{"compound": "rhombohedral FeBaF₆", "space_group": "R3̄m", "method": "r²SCAN+U", "net spin moment [Bohr magnetons per atom]": 0.50}
{"compound": "AuTiS2", "space_group": "P63/mmc", "method": "r²SCAN", "net spin moment [Bohr magnetons per atom]": 0.00}
{"compound": "MoOF", "space_group": "C2/m", "method": "r²SCAN+U+rVV10", "net spin moment [Bohr magnetons per atom]": 0.00}
{"compound": "monoclinic KIrP₂O₈", "space_group": "C2/m", "method": "r²SCAN", "net spin moment [Bohr magnetons per atom]": 0.00}
{"compound": "monoclinic Rh₂Ni₆V", "space_group": "C2/m", "method": "r²SCAN", "net spin moment [Bohr magnetons per atom]": 0.47}
{"compound": "monoclinic RhCoV", "space_group": "Cm", "method": "r²SCAN", "net spin moment [Bohr magnetons per atom]": 0.20}
{"compound": "triclinic VInK₂Br₆", "space_group": "P1̄", "method": "r²SCAN+U+rVV10", "net spin moment [Bohr magnetons per atom]": 0.00}
{"compound": "orthorhombic RhCrCuSe₄", "space_group": "Imma", "method": "r²SCAN", "net spin moment [Bohr magnetons per atom]": 0.34, "lab value": "RhCrCuSe4 (spinel, Fd-3m): saturation moment per atom 0.3 μB"}